Calculated properties

r²SCAN+rVV10 run on H-free amorphous silicon oxycarbide with 9 at.% C (Si42C10O64 model), reaction Si-O + HCl → Si-Cl + H-O of one molecule with one Si-O bond, at one 1.68 Å bond picked for a low product, with the attacked Si bonded to 3 O and 1 C, and the leaving O to 2 Si at an angle of 125° to the bond, with the molecule beside it, before it reacts (remark: the glass is a bond-switching model) finished: distance of the departing oxygen atom from the attacked silicon atom = 1.68 Å, distance from the molecule-derived Cl to the attacked Si site = 4.94 Å, Cl–H distance (Cl from the molecule, H the transferred atom) = 1.29 Å, internuclear distance r from the migrating H to the leaving-group O = 3.80 Å
DFT (r2SCAN) run on InGaZnO4 (amorphous, low density, 5.24 g/cm³), In atom (neighbours O at 2.06, 2.11, 2.12, 2.18 and 2.23 Å; nearest metal Zn at 3.02 Å), defect-free, quenched sample 4 (remark: not checked against measurements; a learned potential made the glass) finished: initial-state In 1s binding energy relative to the average for indium in the defect-free film = -0.27 eV
ωB97X-D3(BJ) run on entrance-channel complex of the gas-phase NbCl5 + SiCl3 → NbCl4 + SiCl4 abstraction, doublet finished: Nb–Cl distance (bond broken in the reaction) = 2.33 Å, MBO of the Nb–Cl bond that breaks in the reaction = 1.05, Si–Cl distance (bond formed in the reaction) = 3.18 Å, Mayer bond order (MBO) of the Si–Cl bond created during the reaction = 0.07
optB88-vdW//rev-vdW-DF2 run on the reaction Al(CH3)(Cp)* → Al(CH3)* + (Cp)* on Al/Co-terminated CoAl(110) (remark: this method puts whole depositions too far uphill) finished: reaction energy at infinite separation of the adsorbed species = 0.10 eV
rev-vdW-DF2 run on cyclo[CH(O)CHCHCHCHCH]* + * → cyclo[CCHCH(O)CHCHCH]* + H* over Rh(211) finished: length of the breaking C-H bond in the transition state = 1.74 Å, absolute value of the transition-state imaginary frequency, frozen slab = 764 cm⁻¹, Q_ads^TS (Bader, net) = -0.60 e, zero-point vibrational energy correction to the forward reaction barrier = -0.17 eV
LC-ωPBE run on N_2O≡Si dangling bond near the Si(001)/Si4O5N2 interface, 1.9 Å into the amorphous Si4O5N2 from interface 1, total charge 0, reaction: Si• + H2O → Si-OH + H (remark: one path at one site in one model; an end point may not be fully relaxed; the path dips below its start; not checked against measurements) finished: E_IS relative to neutral DB + H2O(g) = -0.24 eV
DFT (PBEsol) run on 4H-SiC, W(C) defect, 4H polytype, hexagonal (h) C site, neutral, W relaxed off the site, like an interstitial beside a vacancy (remark: from a small supercell, whose images affect the defect strongly) finished: 4th shortest W···Si contact distance among Si atoms adjacent to W or to its initial position = 2.68 Å, longitudinal spring constant between tungsten and its 4th nearest silicon atom among the neighbors of its relaxed and initial positions = 0.9 eV/Å²
ωB97X-D3(BJ) run on transition state of the gas-phase abstraction Pt(acac)2 + OH → Pt(CH3C(O)CHC(CH2)O)(acac) + H2O, doublet path; acac: acetylacetonate finished: breaking C–H bond length = 1.23 Å, MBO of the breaking C–H bond = 0.65, distance between the O and H atoms of the bond being made = 1.29 Å, MBO of the forming O–H bond = 0.40
ωB97M-V//ωB97X-D3(BJ) run on gaseous AlMe(nPr), name: methyl(propyl)aluminium finished: adiabatic IP = 5.72 eV
ωB97X-D3(BJ) run on gaseous SrBr2, name: strontium dibromide finished: zero-point vibrational energy (ZPVE) = 0.028 eV
transition-state theory on r²SCAN+rVV10 run on clean Ru(0001), reaction Ru(EtCp)2 → C14H17Ru* + H* (by C-H scission; Ru(EtCp)2 = bis(ethylcyclopentadienyl)ruthenium) at a full inhibitor layer of pyridine (bound by pyridine → pyridine*; 2.5 per nm²), less one molecule per cell,, 1.57 nm² cell, gas at 10 Pa (remark: not checked against measurements; with estimated vibrations) finished: Arrhenius parameter E_a for the rate constant from the adsorbed state at 250 °C = 0.99 eV, log10 of the pre-exponential factor for the reaction from the adsorbed state in s⁻¹ at 250 °C = 12.8, log10 of the first-order rate constant for reaction of the adsorbed species, in s⁻¹, at 250 °C = 3.3, log10 of the rate constant of the reverse reaction in s⁻¹ at 250 °C = 9.4, lg of the reactive collision probability at the surface at 250 °C = -3.8
B2GP-PLYP-D3(BJ)//ωB97X-D3(BJ) run on dissociative electron attachment to gas-phase MnOBr yielding MnBr⁻ + O (remark: not checked against measurements) finished: minimum energy thermochemically required for the reaction at 0 K = 2.32 eV